Simulation summary

polar orthorhombic HfO2 (space group No. 29), Ti-for-Hf substitution paired with a Si-for-Hf substitution, C1 geometry, q = -1 by PBEsol at r2SCAN's lattice -> Si–O separation averaged over 3 neighbours of the defect's silicon atom (96-site supercell, single-k-point sampling) 1.792 Å
Pt(MeCp)Me3 adsorbed on bare In0.5Ga0.5As(110), 0.69 intact molecules per nm² by RPBE-D3//r2SCAN+rVV10 (remark: the same calculation in r2SCAN+rVV10 missed its lab check; partly dissociated, with a bond stretched by over 18%; the alloy is an ordered stand-in) -> E_slab+ads − E_slab − E_ads,free -0.99 eV
wurtzite AlN (space group P63mc), Be on Al's site next to Be on Al's site, charge -1, spin 1/2, about Cs symmetry, nucleus: N with 1 Be at 1.77 Å and 2 Al at 1.88 Å, with the most spin by HSE06 -> nitrogen-14 hyperfine interaction tensor eigenvalue closest to zero -14.0 MHz, principal component of A(¹⁴N) with the second-largest magnitude -14.2 MHz, ¹⁴N hyperfine A-tensor eigenvalue with the largest absolute value 92.6 MHz, core polarisation term of the ¹⁴N isotropic HFCC -35.3 MHz
the aqueous equilibrium [TeO(OH)2(H2O)] + H2O2 ⇌ [Te(HO2)(OH)3] + H2O, ligand, in any protonation state: peroxide by PBE0-D3(BJ)/SMD//B3LYP-D4 with no outer waters (remark: not checked against measurements, and ωB97M-V/SMD's mean absolute error on binding constants is 9.3 log units) -> log_10 K (25 °C) -0.1
interstitial H near the interface of amorphous Y2O3 on amorphous SiO2, 3.8 Å into the amorphous Y2O3 from interface 1, bonded to 1 O at charge +2, bonded to 3 Y at charge -1, Fermi level at the VBM of amorphous Y2O3, against H2 molecules by HISS (remark: one site in one model; its depth differs with its charge; not checked against measurements) -> E^f (q = -1) 3.47 eV
InGaZnO4 (space group P2/m), Mg on Zn's site next to Zn on Ga's site, with its cations ordered, net spin 1 μB at charge 0 and 0 μB at charge -1 by r2SCAN + one-dimensional multiphonon theory with HSE06 coupling (remark: from an extrapolated curve; near or past the s-wave limit, so it only shows fast capture; such values missed their lab check badly, and real capture can be far faster) -> direct multiphonon hole capture cross-section at 300 K, charge state -1 3.1e-14 cm²
amorphous In-Zn oxide (In:Zn = 1:3), Zn atom (bonded to 4 O; 3.36 Å from the defect) at interstitial H (charge -1; as H on metal; nearest metals In at 1.8 Å, Zn at 2.5 Å, Zn at 2.6 Å, Zn at 2.7 Å and Zn at 3.2 Å) by r²SCAN (remark: not checked against measurements; a learned potential made the glass; usually not the lowest form at this charge; without the cell's charged background, about 0.2 eV higher per unit of positive charge; with the core hole its sign may differ) -> ΔEB(Zn 1s, initial state) with respect to the pristine-film Zn average -0.74 eV, defect-induced initial-state shift in the Zn 1s binding energy of the same atom -0.36 eV
Al2 Cu1 (space group No. 140), vanadium diffusion via vacancies, Al-site substitutional–vacancy pair, vacancy also on the Al site by RPBE on r2SCAN geometries (remark: not checked against measurements) -> vacancy–solute binding energy, positive for attraction 0.58 eV
amorphous In-Ga-Zn oxide (In:Ga:Zn = 5:1:6), In atom (neighbours O at 2.10, 2.17, 2.17 and 2.39 Å; H at 1.79 Å; nearest metal Zn at 3.02 Å; 1.79 Å from the defect) at an O vacancy with one H 2.7 Å away (charge -1; as H on metal; the missing O was bonded to 2 In and 2 Zn; the metals nearest to the vacant site are In at 1.7 Å, Zn at 1.9 Å, In at 2.0 Å, Zn at 2.7 Å and Ga at 3.6 Å) by LAK ΔSCF on r2SCAN geometries (remark: not checked against measurements; a learned potential made the glass; it may ionize in a larger cell; metals trap two of the electrons, and in HSE06 such forms are almost never as stable as charge +1; without the cell's charged background, about 0.2 eV higher per unit of positive charge) -> In 3d chemical shift in binding energy, referenced to the average of all In sites in the defect-free film -0.21 eV
otherwise clean GaN(10-10), reaction GaCl3(g) + NH2* → NH(GaCl2)* + HCl(g) (exchange with a surface group; the two bonds swap partners) at a surface Ga atom, a neighbouring N bears H, 1.32 nm² cell by r2SCAN+rVV10 (remark: other bonds change too) -> zero-point vibrational contribution to the energy of reaction, from isolated reactants to isolated products -0.13 eV
amorphous gallium zinc oxide with an atomic Ga:Zn ratio of 1:2, O atom (bonded to 1 Ga and 3 Zn; 3.27 Å from the defect) at interstitial H (charge -1; as a hydroxyl; nearest metals Zn at 2.4 Å, Zn at 2.4 Å, Ga at 2.5 Å, Zn at 2.9 Å and Zn at 3.1 Å) by HSE06 on r2SCAN geometries (remark: such values missed their lab check; a learned potential made the glass; metals trap two of the electrons, and in HSE06 such forms are almost never as stable as charge +1; includes a lasting rearrangement of the glass) -> ¹⁷O quadrupole coupling C_Q (eQV_zz/h) -3.06 MHz
zincblende GaP, Ga vacancy paired with a Te-for-P substitution, charge +1, spin 3/2, about C3v symmetry, nucleus: Ga with 3 P at 2.34 to 2.35 Å and 1 Te at 2.68 Å, 4.58 Å from the atom with the most spin, mean of 3 alike by HSE06 (remark: the ground state is unsure; the isotropic part lacks core polarization) -> isotropic hyperfine parameter a(⁶⁹Ga) 3.81 MHz, ⁶⁹Ga anisotropic hyperfine parameter b (A∥ = a + 2b) 2.53 MHz
amorphous indium gallium oxide with an atomic In:Ga ratio of 3:1, nearest metal to an H on metal at an O vacancy holding one H (charge +1) by HSE06 ΔSCF on r2SCAN geometries (remark: not checked against measurements; a learned potential made the glass; without the cell's charged background, about 0.2 eV higher per unit of positive charge; some sites aren't minima in HSE06; some sites include a lasting rearrangement of the glass) -> mean Ga 2p core-level binding-energy shift over 10 Ga sites (relative to the Ga mean in the defect-free film) 0.18 eV, lowest shift in Ga 2p core-electron binding energy (ΔCEBE) among 10 gallium sites, measured from the gallium mean in the defect-free film -0.14 eV, highest Ga 2p core-level shift among 10 Ga sites, relative to the mean Ga 2p binding energy of the defect-free film 0.48 eV, average Ga 2p BE shift for the 7 sites with 3 O and 1 H nearest neighbors (vs. the Ga mean in the defect-free film) 0.18 eV, average Ga 2p BE shift for the 3 sites with 4 O and 1 H nearest neighbors (vs. the Ga mean in the defect-free film) 0.17 eV
pristine Ir(111) slab, band of the antisymmetric Si-C stretch of CH3 bonded to Si (mixed with the rock of CH3 bonded to Si; 2 modes per cell) at the reacting site before the step Cl* + SiMe3* → SiMe3Cl (earlier: SiMe3Cl dissociates at its bond to Cl), A_cell = 1.0 nm² by rev-vdW-DF2 (remark: not checked against measurements) -> out-of-plane IR intensity per cell 0.0 km/mol
amorphous In-Ga-Zn oxide (In:Ga:Zn = 1:1:4), O atom (bonded to 4 Zn; 3.81 Å from the defect) at interstitial H (charge -1; as H on metal; nearest metals Zn at 1.6 Å, Zn at 1.8 Å, Zn at 2.7 Å, Zn at 3.0 Å and Ga at 3.1 Å) by LAK on r2SCAN geometries (remark: such values missed their lab check; a learned potential made the glass; usually not the lowest form at this charge) -> ¹⁷O quadrupole coupling C_Q (eQV_zz/h) 1.87 MHz
H-terminated Si(110) (apart from the reaction site), band of the antisymmetric Ga-Cl stretch of Cl bonded to Ga (one mode per cell) at the reacting site after the step GaCl3(g) → GaCl2* + Cl* (at two bonded surface atoms (bare Si and bare Si)), A_cell = 1.3 nm² by r2SCAN+rVV10 (remark: not checked against measurements; the product may have lower forms) -> out-of-plane IR intensity per cell 1.3 km/mol